1. Co₅Rh in #12: r²SCAN with spin–orbit coupling magnetic anisotropy constant 0.14 MJ/m³, magnetic anisotropy energy 0.013 meV per magnetic atom, magnetic anisotropy field 0.20 T, magnetic hardness parameter 0.24, bound on the energy product 256 kJ/m³, spin magnetisation 1.80 T
2. Rb2NpRu3O12 in P2: HSE06 calculated band gap 1.40 eV
3. K₂MgZn₃F₁₂ in #166: r2SCAN site moments (Zn) 0.23 μB
4. La2PdAu3In4 in P-4m2: r2SCAN field gradient Vzz (La) 4.39 ×10²¹ V/m², field gradient's asymmetry (La) 0.13, quadrupole coupling size (La) 21.8 MHz, highest NQR line (La) 4.67 MHz
5. ZnNiP₂O₇ in #2: r²SCAN+U largest spin moment within a sphere 1.73 μB
6. TlFeOsO6 in P312: HSE06 calculated band gap 0.00 eV
7. GaMo₄Se₈ in #160: r2SCAN shear modulus 49.2 GPa, Young's modulus 123 GPa, Poisson ratio 0.25, density 6.69 g/cm³, hydrostatic bulk modulus 83.4 GPa, universal anisotropy index 0.11
8. AgPbZnCl₅ in #15: r²SCAN+rVV10 mean Bader charge (Ag) 0.63 e, mean Bader charge (Pb) 1.35 e, mean Bader charge (Zn) 1.17 e, mean Bader charge (Cl) -0.63 e
9. Hf₃ZnAl₃ in #12: r2SCAN interband ε2 (3 eV) 15, interband ε2 (5 eV) 10
10. CaCdBr₄ in #12: r²SCAN+rVV10 formation energy -1.66 eV per atom
11. RbSrCrF₆ in #74: HSE06 calculated least direct gap 4.83 eV
12. CsPbHgBr5 in C2/c: r²SCAN+rVV10 mean Bader basin volume (Cs) 39.7 Å³, mean Bader basin volume (Pb) 25.7 Å³, mean Bader basin volume (Hg) 26.8 Å³, mean Bader basin volume (Br) 42.0 Å³
13. MgIr in #65: r2SCAN colour CIELAB (L*) 79, colour CIELAB (a*) 1, colour CIELAB (b*) 3, colour CIELAB (C*) 3
14. KEu2I5 in P21/c: r²SCAN+rVV10 elastic constant (C44) 12.5 GPa, elastic constant (C55) 11.1 GPa, elastic constant (C66) 14.2 GPa, elastic constant (C15) -0.7 GPa, elastic constant (C25) 0.1 GPa, elastic constant (C35) 0.0 GPa
15. TaIrZn₂ in #59: r2SCAN unscreened plasma energy of free electrons 3.50 eV, least unscreened plasma energy over polarisations 3.18 eV, lowest plasmon 15.13 eV, sunlight absorbed by an opaque piece 48 %, daylight through a 10 nm film 22 %, width of hyperbolic range 0.00 eV
16. C6H6I2N2O in P-1: r²SCAN+rVV10 elastic constant (C24) 3.4 GPa, elastic constant (C25) -2.6 GPa, elastic constant (C26) -0.8 GPa, elastic constant (C34) 23.5 GPa, elastic constant (C35) -15.2 GPa, elastic constant (C36) -8.1 GPa